DFT results

ScPd6Zn (space group P4/mmm) | DFT (r2SCAN) | 3d-projected local density of states at the Fermi level per eV per scandium atom 0.35 | 4d-projected local density of states at the Fermi level per eV per palladium atom 0.79 | 3d-projected local density of states at the Fermi level per eV per zinc atom 0.012